According to HSE06, the (010) surface of monoclinic BaLaCuS3 (space group P2_1/m) (film thickness 6.1 Å) has a theoretical bandgap of 1.95 eV.

According to MS-PBEl, the S_Te defect in rhombohedral Pd2Te3 (space group R-3c) (sublattice concentration 1/18) has a density of states within about 0.4 eV of the Fermi energy of 0.512 states/eV per atom.

According to PBEsol, orthorhombic AgIn2SbTe2 (space group Cmc2_1) has a ΔH_f of -0.11 eV atom⁻¹.

According to HSE06, the Ti_Sc defect (9-fold site) in orthorhombic Sc5Si2Sb (space group Fmmm) (sublattice concentration 1/20) has a ΔE_sub of -0.20 eV.

According to r2SCAN, the P_Se defect (next to 3 Cu and 1 Ge) in orthorhombic copper germanium selenide (sublattice concentration 1/15) has a ΔE_sub of 0.61 eV.

According to HSE06, the (110) surface of TbPo (space group Fm-3m) (9.0 Å film) (remark: doubtful: it includes the strain energy of another functional's geometry) has a specific surface energy of 0.51 J/m².

According to HSE06, triclinic ordered In0.8Ga0.2P0.4Sb0.6 (space group P1) has a theoretical maximum gap around the Fermi energy of 0.289 eV and a theoretical gap between the highest occupied and lowest unoccupied levels of 0.289 eV.

According to LDA, the Sn_Pb defect (next to 5 S and 1 Se) in tetragonal Pb3S2Se (space group P4/mmm) (sublattice concentration 1/12) (remark: doubtful: it includes the strain energy of another functional's geometry) has a ΔE_sub of 0.33 eV.

At the r2SCAN level, As substituting for Sb (next to 1 Ga and 3 In) in In3Ga2AlSb6 (space group Pm) (1 in 12) shows a ΔE_sub of -0.29 eV.

According to PBEsol, the (101) surface of tetragonal triuranium silicide (film thickness 9.7 Å) has a specific surface energy of 1.93 J/m².

At the vdW-DF-cx level, the (010) surface of orthorhombic Sc3Cu (space group Pnma) (film thickness 4.3 Å) (remark: doubtful: it includes the strain energy of another functional's geometry) shows a specific surface energy of 1.86 J/m².

At the r2SCAN level, orthorhombic La2YLuO4Te2 (space group Amm2) shows a shear sound speed (polycrystalline) of 2.032 km/s and a Θ_D (elastic) of 248.0 K.

According to r2SCAN, tetragonal ordered TaMo0.25W0.75N (space group I4mm) has a calculated density of 15.86 g/cm3, an average nearest-neighbor distance ⟨d_NN⟩ of 2.198 Å, a cell parameter a of 4.363 Å, a c-axis lattice parameter of 15.70 Å, an average distance between each Mo atom and its closest neighbour of 2.192 Å and an average distance between each W atom and its closest neighbour of 2.194 Å.

According to PBEsol, the (001) surface of monoclinic ZnWO4 (zinc tungstate) (space group P2_1/c) (film thickness 5.1 Å) has an electron affinity (EA) of 4.58 eV.

At the r2SCAN level, the neutral Zr_Mg defect in tetragonal Mg4Zr5 (space group I4/mmm) (27-atom supercell, Zr-rich conditions) shows an energy of formation of 0.10 eV.

At the PET-MAD-S 1.6 (machine-learned potential) level, the F_N defect in InN (indium nitride) (sublattice concentration 1/18) shows a ΔE_sub of -2.58 eV.